{"compound": "Ca2N2S", "space_group": "C2/c", "system": "+0.8% uniaxial strain along [010]", "method": "r2SCAN", "remark": "doubtful: the differences between the cells may be largely numerical noise or rounding; without LO-TO splitting", "highest Γ-point phonon frequency [cm-1]": 1583}
{"compound": "Y2CuPd", "space_group": "Fm-3m", "method": "PBEsol", "average DOS within approximately ±0.2 eV of the Fermi level [states/eV per atom]": 0.689, "average vF [10⁵ m/s]": 5.173, "G_VRH [GPa]": 34.26, "Young's modulus (Voigt–Reuss–Hill average) [GPa]": 91.11, "stiffness matrix element C11 [GPa]": 131.9, "stiffness matrix element C12 [GPa]": 67.83}
{"compound": "In2B2P3As", "space_group": "P-4m2, No. 115", "method": "LDA", "average volume per atom [Å³/atom]": 17.6}
{"compound": "Ag3Al5", "space_group": "P2/m, No. 10", "method": "PBEsol", "bulk modulus K [GPa]": 98}
{"compound": "Sc2Y3AlN6", "space_group": "Cmmm, No. 65", "method": "EV93", "remark": "doubtful", "orientationally averaged electronic relative permittivity εr,∞": 10.43, "mean long-wavelength refractive index": 3.229}
{"compound": "Zn2ScNO2", "space_group": "Cmc21", "method": "HSE06", "E_form [eV/atom]": -1.71}
{"compound": "BaZnSn", "space_group": "Cmcm", "method": "LDA", "average DOS within approximately ±0.4 eV of the Fermi level [states/eV per atom]": 0.356}
{"compound": "KBeSb", "space_group": "P-6m2, No. 187", "method": "PBEsol", "average volume per atom [Å³/atom]": 27.1}
{"compound": "LaTi3", "space_group": "Cmmm, No. 65", "system": "at the lattice parameters of LaSc3", "method": "HSE06", "calculated bandgap [eV]": 0.00}
{"compound": "MoAu", "space_group": "Cmme, No. 67", "method": "PBEsol+DMFT", "calculated bandgap [eV]": 0.00}
{"compound": "Nb2AlC", "space_group": "R3m", "method": "rSCAN", "average DOS within approximately ±0.2 eV of the Fermi level [states/eV per atom]": 0.369, "average vF [10⁵ m/s]": 5.167}
{"compound": "Ti3NbW2Al2", "space_group": "I4mm, No. 107", "method": "PET-OMAD-S (machine-learned potential)", "E_form [eV/atom]": -0.25}
{"compound": "BaZrCo2", "space_group": "P4/mmm, No. 123", "method": "r2SCAN", "magnetic moment [μB/atom]": 0.44}
{"compound": "ScTaC2", "space_group": "R-3m, No. 166", "method": "LDA (VWN)", "average DOS within approximately ±0.2 eV of the Fermi level [states/eV per atom]": 0.151, "average vF [10⁵ m/s]": 5.886}
{"compound": "InAl2GaO6", "space_group": "Cm", "method": "r2SCAN", "conduction-band effective mass [mₑ]": 0.32}
{"compound": "Cs2RbMg3H9", "space_group": "R-3m", "method": "SevenNet-0 (machine-learned potential)", "remark": "without LO-TO splitting", "highest Γ-point phonon frequency [cm-1]": 1077}